First-principles data

At the N12 level, NaAuAl2Se4 (I-4) (remark: doubtful: the cell and its end members may not have kept one structure) shows an energy of mixing from NaAlSe2 and AuAlSe2 in the I-42d structure of 14.40 meV/atom.